Calculated properties

With HSE06 hybrid DFT, we obtain for Hg on Si's site in 4H-SiC (space group P63mc) (4H polytype, charge -1, spin 1/2, on the hexagonal site of Si, about C1 symmetry, nucleus: Si with 4 C at 1.85 to 1.89 Å, 1.85 Å from the atom with the most spin) (remark: rough, as it's sensitive to the k-mesh; the isotropic part lacks core polarization) a smallest-magnitude principal value of the ²⁹Si hyperfine tensor of 25.3 MHz, a median-magnitude eigenvalue of A(²⁹Si) of 27.6 MHz and a ²⁹Si A-tensor eigenvalue of greatest magnitude of 28.5 MHz.